Computed values

We ran GAM on Ta₅Nb₂MoC₈ (space group C2/m) and found that its average DOS within approximately ±0.4 eV of the Fermi level is 0.340 states/eV per atom.
We ran r2SCAN+D3(BJ) on a Cl_Se center (site 2 of 3) in V₂Sn₂S₅Se₃ (space group Pm) (1-in-6 replacement) and found that its a is 6.362 Å, its lattice constant b is 3.546 Å, its c-axis lattice parameter is 11.64 Å, its average bond length at the dopant site (3 nearest neighbors) is 2.632 Å and its atomic volume change ΔΩ/Ω_0 is 1.142 %.
We ran DFT (LDA) on a 2D slab of MnAsS₄ (space group C2/m) (1-layer) and found that its average DOS within approximately ±0.2 eV of the Fermi level is 0.184 states/eV per atom, its electron spin polarization in an energy window around E_F is -62.06 % and its maximum site-projected spin moment is 2.220 μB.
We ran BEEF-vdW on a (11-20)-oriented surface of ZrPdSn (space group P6₃/mmc) (9.3 Å slab) and found that its WF is 4.55 eV.
We ran DFT-r2SCAN on a (110)-oriented surface of CrZn₄ (space group I4/m) (4.2 Å slab) and found that its total magnetic moment per atom is 0.65 μB per atom.
When the (100) surface of Ba2Fe2OSe2F2 (space group I4/mmm) (6.2 Å film) is calculated with DFT-HSE06 (remark: doubtful: it includes the strain energy of another functional's geometry), the specific surface energy is 0.91 J/m^2.
When a (001)-oriented surface of WCo₈ (space group I4/mmm) (7.0 Å slab) is calculated with DFT-HSE06, the calculated energy gap is 0.00 eV.
When CoGaGe (space group Pnma) is calculated with AM05 (remark: doubtful: it includes the strain energy of another functional's geometry), the enthalpy of formation is -0.26 eV atom⁻¹.